With r²SCAN, we obtain for a Zn atom (bonded to 4 O; 3.85 Å from the defect) at an O vacancy holding two H (charge 0; as two H on metals; the missing O was bonded to 3 In and 1 Zn; nearest metals Zn at 1.9 Å, In at 2.1 Å, In at 2.2 Å, In at 2.8 Å and In at 3.0 Å) in In-Zn-O in the amorphous phase (In:Zn at. ratio 1:1) (remark: such values missed their lab check; a learned potential made the glass; the sign means little, as η is near 1) a quadrupole coupling C_Q of ⁶⁷Zn of -17.3 MHz and a field-gradient asymmetry η of 0.99.
With r²SCAN, we obtain for a Zn atom (bonded to 4 O; 3.54 Å from the defect) at interstitial H (charge -1; as H on metal; nearest metals Zn at 1.6 Å, In at 1.9 Å, Zn at 2.4 Å, Zn at 3.1 Å and Zn at 3.4 Å) in amorphous In-Zn oxide (In:Zn = 1:3) (remark: such values missed their lab check; a learned potential made the glass; usually not the lowest form at this charge) a quadrupole coupling C_Q of ⁶⁷Zn of 27.5 MHz and a field-gradient asymmetry η of 0.77.
With LAK on r2SCAN geometries, we obtain for a Zn atom (bonded to 5 O; 3.87 Å from the defect) at interstitial H (charge +1; as a hydroxyl; nearest metals Zn at 2.2 Å, In at 2.5 Å, Zn at 2.5 Å, In at 2.5 Å and In at 2.6 Å) in a-In–Ga–Zn–O with cation ratio In:Ga:Zn = 5:1:6 (remark: such values missed their lab check; a learned potential made the glass; the sign means little, as η is near 1) a quadrupole coupling C_Q of ⁶⁷Zn of -20.1 MHz.
With LAK on r2SCAN geometries, we obtain for a Zn atom (bonded to 4 O; 3.14 Å from the defect) at an O vacancy (charge +2; the missing O was bonded to 1 Ga and 2 Zn; nearest metals Zn at 2.4 Å, Zn at 2.5 Å, Ga at 3.0 Å, Zn at 3.1 Å and Ga at 3.3 Å) in amorphous In-Ga-Zn oxide (In:Ga:Zn = 1:1:2) (remark: such values missed their lab check; a learned potential made the glass) a quadrupole coupling C_Q of ⁶⁷Zn of 21.1 MHz.